Calculated properties

Calculations on interstitial O in V2Te2O9 (space group P21/c) with r2SCAN with HSE06 band edges (remark: further charges may be stable) yield a zero phonon line (electron capture at charge +4) of 2.61 eV.

Calculations on the cesium thallium mercury bromide Cs<sub>3</sub>Tl<sub>3</sub>HgBr<sub>8</sub> (space group #166) with r2SCAN+rVV10 yield a field gradient Vzz (Hg) of -1.50 ×10²¹ V/m², a field gradient's asymmetry (Hg) of 0.00, a quadrupole coupling size (Hg) of 14.1 MHz and a highest NQR line (Hg) of 7.03 MHz.

With r2SCAN + SOC, we obtain for the titanium vanadium sulfide TiV<sub>2</sub>S<sub>4</sub> (space group #12) a magnetic anisotropy constant of 0.025 MJ/m³ and a magnetic anisotropy energy of 0.0094 meV per magnetic atom.

Calculations on the platinum iridium sulfide Pt<sub>3</sub>IrS<sub>8</sub> (space group #166) with r2SCAN+rVV10 yield a field gradient Vzz (Ir) of 17.4 ×10²¹ V/m², a field gradient's asymmetry (Ir) of 0.00, a quadrupole coupling size (Ir) of 343 MHz and a highest NQR line (Ir) of 172 MHz.

With r2SCAN meta-GGA, we obtain for the 193Ir Mössbauer effect in intermetallic La<sub>2</sub>MgIr<sub>2</sub> (space group #15) a quadrupole splitting (Ir) of -5.26 mm/s, a field gradient Vzz (Ir) of -32.4 ×10²¹ V/m² and a field gradient's asymmetry (Ir) of 0.57.

With r2SCAN meta-GGA, we obtain for the 197Au Mössbauer effect in intermetallic Sc<sub>5</sub>Pd<sub>2</sub>Au (space group #140) a quadrupole splitting (Au) of 1.27 mm/s, a field gradient Vzz (Au) of 11.9 ×10²¹ V/m² and a field gradient's asymmetry (Au) of 0.00.

With r2SCAN with HSE06 band edges, we obtain for RhSi on AlGaN2(0001) (remark: this method failed its lab check) an electron barrier of 1.43 eV.

Calculations on free holes in barium disilicate (space group #15) with HSE06 + SOC (remark: The holes are so heavy that they may hop rather than move in bands, which the calculation assumes) yield a Seebeck coefficient at 300 K (doping 1e+21 per cm³) of 109 μV/K.

With DD-RSH-CAM, we obtain for a S vacancy (V<sub>S</sub>) in RhSbS<sub>3</sub> (space group #62) (direct coordinates 0.17 0.25 0.49, Wyckoff symbol 4c) a transition level above valence band (+2/0) of 0.38 eV, a transition level below conduction band (+2/0) of 0.79 eV, a transition level above valence band (0/-2) of 0.66 eV and a transition level below conduction band (0/-2) of 0.52 eV.

Calculations on the ruthenium (0001)/lanthanum indate (010) (orthorhombic perovskite structure) interface with r2SCAN+rVV10 with HSE06 band edges yield an electron barrier of 1.93 eV.

Calculations on Ca2ZnMoN4 (space group Pmn21) with r2SCAN meta-GGA yield an electron polaron mass of 3.9 m_e and a hole polaron mass of 7.6 m_e.

With B3LYP, we obtain for monoclinic bismuth manganese trioxide (space group #15) a spin moment of Mn of 3.32 μB. In the lab, BiMnO3 (monoclinic perovskite, C2) shows an ordered moment of 3.2 μB (for Mn, 20 K, neutron powder diffraction).

Calculations on the cesium copper cadmium bromide Cs<sub>2</sub>CuCdBr<sub>6</sub> (space group #139) with r2SCAN+rVV10 shifted to the HSE06 gap yield a direct absorption at 589 nm of 5.2 per μm.

Calculations on the chromium nickel boride CrNiB (space group #12) with r2SCAN meta-GGA (remark: The state that began with all its spins parallel has lost its moments, and lies 127 meV per spin above this order in r2SCAN, which is far less than parallel spins do in the model. So its spins don't follow the model, and none of these values can be relied on) yield a slowest magnon speed of 34 km/s.

Calculations on amorphous gallium-arsenic-sulfur (30 at.% Ga, 5 at.% As and 65 at.% S) with r2SCAN meta-GGA yield a static dielectric constant of 8.856.

With r2SCAN meta-GGA, we obtain for Li<sub>2</sub>WO<sub>6</sub>Te (space group #14) a hole polaron mass of 5.4 m_e.

Calculations on the rubidium bismuth fluoride Rb<sub>3</sub>BiF<sub>7</sub> (space group #8) with r2SCAN shifted to the HSE06 gap yield a calculated onset above band gap of 0.09 eV, an onset of direct absorption at 10 per μm of 1.50 eV, a direct absorption at 589 nm of 0.00 per μm and an efficiency of an ideal solar cell 0.5 μm thick by direct absorption of 4.5 %.

With r2SCAN+rVV10, we obtain for Fm-3m ScSe(100) on Cm B4C(010) an interface dipole of -1.94 eV.

Calculations on Ni on Sn's site in amorphous SnO2 (mean over sites) with HSE06 hybrid DFT (remark: this method missed its lab check; a learned potential made the glass) yield a vertical level above valence band (charge -2 to -1) of 0.75 eV and a vertical level below conduction band (charge -2 to -1) of 1.54 eV.

Calculations on intermetallic LaY<sub>2</sub>Al<sub>2</sub> (space group #127) with r2SCAN meta-GGA yield a field gradient Vzz (Al) of 2.97 ×10²¹ V/m², a field gradient's asymmetry (Al) of 0.15, a quadrupole coupling size (Al) of 10.5 MHz and a highest NQR line (Al) of 3.14 MHz.

With r2SCAN meta-GGA, we obtain for RuAsO<sub>4</sub> (space group #109) a rms displacement along one axis at 0 K (Ru) of 0.028 Å, a rms displacement along one axis at 0 K (As) of 0.033 Å and a rms displacement along one axis at 0 K (O) of 0.052 Å.

Calculations on Zn3BeTe4 (space group I-42m) with r2SCAN+rVV10 and r2SCAN yield a hole polaron mass of 0.50 m_e.

With r2SCAN+U shifted to the HSE06 gap, we obtain for the lithium titanium vanadium oxide Li<sub>3</sub>Ti<sub>3</sub>VO<sub>8</sub> (space group #12) a calculated onset above band gap of 0.12 eV.

With r2SCAN meta-GGA, we obtain for intermetallic Sr<sub>2</sub>Zn<sub>3</sub>Ga<sub>5</sub> (space group #115) an elastic constant (C44) of 21.0 GPa.